Simulation summary

| Formula | Symmetry | experiment | Method | Result |
|---|---|---|---|---|
| IrNaSe2 | Fd-3m, cubic | - | r²SCAN+rVV10 | D_calc 7.84 g/cm^3; energy relative to the most stable decomposition products 35 meV per atom; atomisation energy per atom 4.23 eV atom⁻¹ |
| TaLuPbBaO6 | R3, rhombohedral | - | r²SCAN | D_calc 9.02 g/cm^3; energy relative to the most stable decomposition products 12 meV per atom; atomisation energy per atom 6.46 eV atom⁻¹ |
| B20 ruthenium monosilicide | - | density = 8.3 g/cm³ (cubic, T^4) | r²SCAN | D_calc 8.24 g/cm^3; energy relative to the most stable decomposition products -77 meV per atom; atomisation energy per atom 6.14 eV atom⁻¹ |
| RhTe (rhodium monotelluride) | P4/nmm, tetragonal | - | vdW-DF-cx | D_calc 8.45 g/cm^3; energy relative to the most stable decomposition products 115 meV per atom; electronic DOS g(E_F) 0.86 per eV per atom |